DFT results

formula & case & method & remark & relative enthalpy at 298 K (vs. separated reactants) [kJ mol⁻¹] \\
\hline
reactant complex (RC) of the protolysis Mo(CH3O)Cl3(g) + CH3OH(g) → Mo(CH3O)2Cl2(g) + HCl(g) & spin triplet & ωB97M-V//ωB97X-D3(BJ) & not checked against measurements & -91.6 \\
reactant complex (RC) of the protolysis Hf(NH2)3F(g) + NH3(g) → Hf(NH2)4(g) + HF(g) & in the singlet electronic state & ωB97M-V//ωB97X-D3(BJ) & not checked against measurements & -66.1 \\
reactant-side complex (gas-phase ligand exchange, TiHI3 + AlH3 → TiH2I2 + AlH2I) & in the singlet electronic state & PW6B95-D3(BJ)//ωB97X-D3(BJ) & not checked against measurements & -157.9 \\
intermediate of the gas-phase ligand exchange Ta(CH3O)5 + SiH3N(CH3)2 → Ta(N(CH3)2)(CH3O)4 + SiH3OCH3 & on the singlet surface, new bonds made with the old ones still present & ωB97M-V//ωB97X-D3(BJ) & not checked against measurements & -72.4 \\
product complex of the gas-phase protolysis Ir(Me-amd)(CO)2 + HCOOH → Ir(HCOO)(CO)2 + HMe-amd & singlet; HMe-amd: N,N'-dimethylacetamidine, Me-amd: N,N'-dimethylacetamidinate & r²SCAN-D4//ωB97X-D3(BJ) & not checked against measurements & -95.5 \\
reactant complex of the gas-phase abstraction Ru(CH2CHCH2)2(cod) + OH → Ru(cyclo[CH2CH2CHCHCH2CHCHCH])(CH2CHCH2)2 + H2O & doublet; cod: 1,5-cyclooctadiene & PW6B95-D3(BJ)//ωB97X-D3(BJ) & not checked against measurements & -4.0 \\
the reactant complex of the gas-phase protolysis RhCl(PF3)2 + HN(CH3)2 → Rh(N(CH3)2)(PF3)2 + HCl & singlet & r²SCAN-D4//ωB97X-D3(BJ) & not checked against measurements & -166.8 \\
the reactant complex of the gas-phase protolysis Ni(dmap)2 + CH3OH → Ni(CH3O)(dmap) + Hdmap & singlet; Hdmap: 1-dimethylamino-2-propanol, dmap: 1-dimethylamino-2-propoxide & r²SCAN-D4//ωB97X-D3(BJ) & not checked against measurements & -47.0 \\
an intermediate of the gas-phase ligand exchange NiH(tmeda)Cl + BH3 → NiH2(tmeda) + BH2Cl & triplet, with both the old and the new bonds; tmeda: tetramethylethylenediamine & ωB97M-V//ωB97X-D3(BJ) & not checked against measurements; a ground state's spin is unsure & -87.9 \\
reactant complex of the gas-phase abstraction Ru(MeCp)2 + NH2 → Ru(cyclo[C(CH2)CHCHCHCH])(MeCp) + NH3 & spin doublet & PW6B95-D3(BJ)//ωB97X-D3(BJ) & not checked against measurements & -8.0 \\
the reactant complex of the gas-phase addition W((CH3)3CN)2(N(CH3)2)2 + N2H4 → W((CH3)3CNH)((CH3)3CN)(N(CH3)2)2(NH2NH) & singlet & ωB97M-V//ωB97X-D3(BJ) & not checked against measurements & -25.0 \\
reactant complex of the gas-phase oxidative addition Rh(acac) + Cl2 → Rh(acac)Cl2 & triplet; acac: acetylacetonate & ωB97M-V//ωB97X-D3(BJ) & not checked against measurements; a ground state's spin is unsure & -58.0 \\
reactant-side complex (gas-phase ligand exchange, Hf(C2H5)F3 + Zn(C2H5)2 → Hf(C2H5)2F2 + Zn(C2H5)F) & in the singlet electronic state & r²SCAN-D4//ωB97X-D3(BJ) & not checked against measurements & -26.5 \\
product adduct in the gas-phase ligand-exchange reaction of CoCl2 with SiH2I2 to give CoClI and SiH2ClI & quartet PES & PBE0-D3(BJ)//ωB97X-D3(BJ) & not checked against measurements & -81.4 \\
reactant complex (RC) of the protolysis Nb(OH)Cl4(g) + H2O(g) → Nb(OH)2Cl3(g) + HCl(g) & in the singlet electronic state & ωB97M-V//ωB97X-D3(BJ) & not checked against measurements & -71.3 \\
reactant complex of the gas-phase oxidative addition Ru(chd)(CO)2 + HBr → RuH(chd)Br(CO)2 & singlet; chd: 1,3-cyclohexadiene & PW6B95-D3(BJ)//ωB97X-D3(BJ) & not checked against measurements & -42.7 \\
product complex (PC) for the abstraction ZrF4(g) + SiCl3(g) → ZrF3(g) + SiCl3F(g) & spin doublet & PBE0-D3(BJ)//ωB97X-D3(BJ) & not checked against measurements & -12.4 \\
intermediate of the gas-phase reaction Ru(C2H5)Cp(CO)2 + Si(OH)(CH3)(OSiH3)2 → Ru(OSi(CH3)(OSiH3)2)Cp(CO)2 + C2H6 & singlet, in which the incoming O or N is bound to a CO's carbon, off the path; second reactant: a molecular model of a silanol beside a methyl; surface modeled: a low-k organosilicate & ωB97M-V//ωB97X-D3(BJ) & not checked against measurements & 38.6 \\
product adduct in the gas-phase ligand-exchange reaction of RuH(O)F3 with BH3 to give RuH2(O)F2 and BH2F & in the singlet electronic state & r²SCAN-D4//ωB97X-D3(BJ) & not checked against measurements; a species has a lower, rearranged form & -192.4 \\
reactant complex (RC) for the abstraction Ti(CH3)Cl3(g) + CH3(g) → Ti(CH3)Cl2(g) + CH3Cl(g) & spin doublet & ωB97M-V//ωB97X-D3(BJ) & not checked against measurements & -8.5 \\
product adduct in the gas-phase ligand-exchange reaction of Ni(CH2CHCH2)2 with GeH4 to give NiH(CH2CHCH2) and GeH3CH2CHCH2 & in the singlet electronic state & r²SCAN-D4//ωB97X-D3(BJ) & not checked against measurements & 2.2 \\
reactant complex of the gas-phase protolysis Nb((CH3)3CN)(N(CH3)2)3 + CH3OH → Nb((CH3)3CN)(N(CH3)2)2(CH3O) + HN(CH3)2 & in the singlet electronic state & PW6B95-D3(BJ)//ωB97X-D3(BJ) & not checked against measurements & -28.7 \\
reactant complex (RC) of the protolysis MoBr4(g) + HCOOH(g) → Mo(HCOO)Br3(g) + HBr(g) & spin triplet & PW6B95-D3(BJ)//ωB97X-D3(BJ) & not checked against measurements & -53.9 \\
reactant-side complex (gas-phase insertion, MoOCl3 + SiF2 → MoO(SiClF2)Cl2) & spin doublet & r²SCAN-D4//ωB97X-D3(BJ) & not checked against measurements & -50.2 \\
reactant complex (RC) of the protolysis GeH(OH)3(g) + H2O(g) → Ge(OH)4(g) + H2(g) & in the singlet electronic state & r²SCAN-D4//ωB97X-D3(BJ) & not checked against measurements & -34.6 \\
the reactant complex of the gas-phase ligand exchange PtH(CH3)(CO)2 + BH3 → PtH2(CO)2 + BH2CH3 & singlet & PBE0-D3(BJ)//ωB97X-D3(BJ) & not checked against measurements & -89.1 \\
the product complex of the gas-phase ligand exchange SiHCl2CH3 + Al(CH3)3 → SiHCl(CH3)2 + Al(CH3)2Cl & singlet & r²SCAN-D4//ωB97X-D3(BJ) & not checked against measurements & -125.1 \\
the product complex of the gas-phase ligand exchange TaBr5 + Al(N(CH3)2)3 → Ta(N(CH3)2)Br4 + Al(N(CH3)2)2Br & singlet & PW6B95-D3(BJ)//ωB97X-D3(BJ) & not checked against measurements & -215.1 \\
the reactant complex of the gas-phase ligand exchange MoO2I2 + Al(C2H5)3 → MoO2(C2H5)I + Al(C2H5)2I & singlet & PBE0-D3(BJ)//ωB97X-D3(BJ) & not checked against measurements & -61.2 \\
reactant complex of the gas-phase oxidative addition Ir(hfac)(CO) + N2H4 → Ir(hfac)(NH2)2(CO) & singlet; hfac: hexafluoroacetylacetonate & r²SCAN-D4//ωB97X-D3(BJ) & not checked against measurements & -237.7 \\
reactant complex of the gas-phase abstraction MoH2(EtCp)2 + NH2 → MoH(EtCp)2 + NH3 & spin doublet & ωB97M-V//ωB97X-D3(BJ) & not checked against measurements & -15.0 \\
the reactant complex of the gas-phase ligand exchange Nb((CH3)3CN)(N(CH3)2)3 + Al(CH3)2Cl → Nb((CH3)3CN)(N(CH3)2)2Cl + Al(N(CH3)2)(CH3)2 & singlet & r²SCAN-D4//ωB97X-D3(BJ) & not checked against measurements & -148.3 \\